DFT results

DFT-r2SCAN predicts that the point defect Va_As^× in CdSiAsP (No. 24) (As-rich limit) has an energy of formation of 2.81 eV.
DFT-r2SCAN predicts that the skutterudite iridium triphosphide(110) surface (a half-occupied layer of P termination above 2 P, from the bulk band edges) has a CBM depth below vacuum of 4.06 eV.
DFT-HSE06 predicts that Ni migration by the interstitial mechanism in TiO2 (I41/amd) (anatase, charge +2, unpaired electrons: 2) has a 3D migration barrier of 0.67 eV.
DFT-r2SCAN gives the (101) surface plane of SrSc2O4 (strontium scandate) (No. 62) (a half-occupied layer of O termination above Sc, from the bulk band edges) a CBM depth below vacuum of 2.19 eV.
DFT-HSE06 gives Si on Y's site next to Si on Y's site in cubic Y2O3 (Ia-3) a binding energy of the complex for EF = Ev + Eg/2 (energy cost of separating the pair) of 0.68 eV.
r2SCAN+rVV10 gives a neutral Si vacancy in Cs2SiP2 (Ibam) (Si-rich) (remark: ends as P on Si's site beside a vacancy of P) a change in net magnetic moment of 0.0 μ_B.
r2SCAN with HSE06 band edges gives Cd on Al's site in AgCd2AlO4 (I-42m) (in equilibrium with the phases into which the crystal would decompose) a formation energy at the VBM for charge state 0 of 2.11 eV and a formation energy at the VBM for charge state -1 of 3.19 eV.
r2SCAN+rVV10 with HSE06 band edges predicts that the point defect Cl_S in 1T-platinum disulfide (at the defect's most favorable μ limit) has a formation energy at the VBM for charge state +1 of 0.79 eV, a formation energy at the VBM for charge state 0 of 1.47 eV and a formation energy at the VBM for charge state -1 of 3.03 eV.